compound; space group; system; method; remark; result
monoclinic CaPd6In6; C2/m, no. 12; neutral Pd vacancy defect (site 2 of 2), 26-atom cell, from the pure elements; vdW-DF3-opt2; doubtful: it includes the strain energy of another functional's geometry; E_form 1.45 eV
orthorhombic bismuth niobate (BiNbO4); Cmc2_1, no. 36; -; r2SCAN meta-GGA; doubtful; electron effective mass m* 1.03 mₑ